DFT results

The (11-20) facet of ZrTiPt$_{2}$Si$_{2}$ (R3m, rhombohedral) (thickness t = 8.4 Å) was studied in hybrid DFT (HSE06) (remark: doubtful: it includes the strain energy of another functional's geometry), where its surface formation energy equals 2.24 J/m^2.